Calculated properties

Ag$_2$BeSiO$_4$ (I-4), temperature: 300 by HSE06 => c-axis lattice thermal conductivity at 300 K from the Boltzmann transport equation with HSE06 2.90 W m⁻¹ K⁻¹
Po$_2$Te$_3$ (P3$_1$21) by PBEsol => bulk modulus 38 GPa
Na$_2$TiSe$_3$ (C2/m) by r2SCAN+rVV10 => total magnetic moment per atom 0.00 μB/atom
SrCu$_4$Sn$_2$ (I4/mcm) by r2SCAN => bulk modulus 84 GPa
BaScSb$_2$ (P2$_1$/c), (110) surface plane by r2SCAN+rVV10 => work function 3.75 eV
CuSiP (R3m), (11-26) surface plane by r2SCAN => surface formation energy 0.73 J/m2
Co$_7$Ni$_8$Ga (Cmmm), (041) surface plane by r2SCAN => surface formation energy 2.02 J/m2
Sc$_4$Rh$_3$Ir (I4/mmm) by the bands' velocities (r2SCAN, with PBEsol's spin-orbit correction) => plasma frequency (r2SCAN, with any SOC correction) 3.57 eV